Simulation summary

compound & functional & remark & result \\
\hline
Se₄₈Ge₂₅In₁₆Sb₁₁ glass & r²SCAN with HSE06's shift & a learned potential made the glass; this method failed a lab check: Tauc gap, between like materials & theoretical Tauc optical gap 0.605 eV \\
Ta₂O₅-Nb₂O₅ glass (molar ratio 90:10) & r²SCAN with HSE06's shift & a learned potential made the glass & theoretical Tauc optical gap 4.513 eV; index of refraction at 633 nm 2.101 \\
SiO₂–Al₂O₃–ZnO glass (76.7 mol% SiO₂, 11.1 mol% Al₂O₃, 12.2 mol% ZnO) & r²SCAN with HSE06's shift & a learned potential made the glass & theoretical Tauc optical gap 5.756 eV; index of refraction at 633 nm 1.546 \\
Al₀.₅Si₀.₅O₁.₅₂N₀.₁₅ glass & r²SCAN with HSE06's shift & a learned potential made the glass & theoretical Tauc optical gap 5.954 eV; index of refraction at 633 nm 1.631 \\
amorphous As37Ge28Te35 & r²SCAN with HSE06's shift & a learned potential made the glass; this method failed a lab check: Tauc gap, between like materials & theoretical Tauc optical gap 0.534 eV \\
Te₆₉As₁₆Ge₁₅ glass & r²SCAN with HSE06's shift & a learned potential made the glass; this method failed a lab check: Tauc gap, between like materials & theoretical Tauc optical gap 0.732 eV \\
HfO₂–Al₂O₃ glass (85.7 mol% HfO₂, 14.3 mol% Al₂O₃) & r²SCAN with HSE06's shift & a learned potential made the glass & theoretical Tauc optical gap 5.508 eV; index of refraction at 633 nm 1.996 \\
Ge₄₅Se₃₉Ga₁₆ glass & r²SCAN with HSE06's shift & a learned potential made the glass; this method failed a lab check: Tauc gap, between like materials & theoretical Tauc optical gap 0.785 eV \\
Ta₂O₅–HfO₂–Y₂O₃–TiO₂ glass (23.9 mol% Ta₂O₅, 40.8 mol% HfO₂, 16.9 mol% Y₂O₃, 18.3 mol% TiO₂) & r²SCAN with HSE06's shift & a learned potential made the glass & theoretical Tauc optical gap 4.474 eV; index of refraction at 633 nm 2.115 \\
Ta₂O₅-La₂O₃-TiO₂ glass (molar ratio 70.4:14.8:14.8) & r²SCAN with HSE06's shift & a learned potential made the glass & theoretical Tauc optical gap 4.608 eV; index of refraction at 633 nm 2.078 \\
S₃₉Ge₃₇Sb₂₄ glass & r²SCAN with HSE06's shift & a learned potential made the glass; this method failed a lab check: Tauc gap, between like materials & theoretical Tauc optical gap 0.592 eV \\
Al₂O₃–MgO–HfO₂–Y₂O₃ glass (28.8 mol% Al₂O₃, 32.9 mol% MgO, 30.1 mol% HfO₂, 8.2 mol% Y₂O₃) & r²SCAN with HSE06's shift & a learned potential made the glass & theoretical Tauc optical gap 5.671 eV; index of refraction at 633 nm 1.838 \\
amorphous Si29Se71 & r²SCAN with HSE06's shift & a learned potential made the glass; this method failed a lab check: Tauc gap, between like materials & theoretical Tauc optical gap 2.184 eV \\
Hf₀.₈₅Sc₀.₀₈Si₀.₀₇O₁.₆₃N₀.₂₂ glass & r²SCAN with HSE06's shift & a learned potential made the glass & theoretical Tauc optical gap 4.366 eV; index of refraction at 633 nm 2.165 \\
Ge₄₉S₃₆Sb₁₅ glass & r²SCAN with HSE06's shift & a learned potential made the glass; this method failed a lab check: Tauc gap, between like materials & theoretical Tauc optical gap 0.596 eV \\
SiO₂–B₂O₃–Li₂O glass (70.1 mol% SiO₂, 26 mol% B₂O₃, 3.9 mol% Li₂O) & r²SCAN with HSE06's shift & a learned potential made the glass & theoretical Tauc optical gap 7.730 eV; index of refraction at 633 nm 1.487 \\
TiO₂-HfO₂ glass (molar ratio 88:12) & r²SCAN with HSE06's shift & a learned potential made the glass & theoretical Tauc optical gap 4.056 eV; index of refraction at 633 nm 2.395 \\
Al₂O₃–SiO₂ glass (60 mol% Al₂O₃, 40 mol% SiO₂) & r²SCAN with HSE06's shift & a learned potential made the glass & theoretical Tauc optical gap 5.826 eV; index of refraction at 633 nm 1.643 \\
Si₀.₅₂Al₀.₃₅Y₀.₁₃O₁.₃₉N₀.₂₅ glass & r²SCAN with HSE06's shift & a learned potential made the glass & theoretical Tauc optical gap 5.498 eV; index of refraction at 633 nm 1.706 \\
Ta₂O₅–Nb₂O₅–TeO₂ glass (61.7 mol% Ta₂O₅, 5 mol% Nb₂O₅, 33.3 mol% TeO₂) & r²SCAN with HSE06's shift & a learned potential made the glass & theoretical Tauc optical gap 4.179 eV; index of refraction at 633 nm 2.124 \\
SiO₂–Al₂O₃–CaO glass (69.5 mol% SiO₂, 22 mol% Al₂O₃, 8.5 mol% CaO) & r²SCAN with HSE06's shift & a learned potential made the glass & theoretical Tauc optical gap 6.532 eV; index of refraction at 633 nm 1.538 \\
Ta₂O₅-ZrO₂ glass (molar ratio 85.2:14.8) & r²SCAN with HSE06's shift & a learned potential made the glass & theoretical Tauc optical gap 4.687 eV; index of refraction at 633 nm 2.098 \\
La₀.₈₁Al₀.₁₄Hf₀.₀₅O₁.₄₁N₀.₀₇ glass & r²SCAN with HSE06's shift & a learned potential made the glass & theoretical Tauc optical gap 3.853 eV; index of refraction at 633 nm 2.071 \\
amorphous Al59Sc41 oxynitride with 8% N & r²SCAN with HSE06's shift & a learned potential made the glass & theoretical Tauc optical gap 5.101 eV; index of refraction at 633 nm 1.913 \\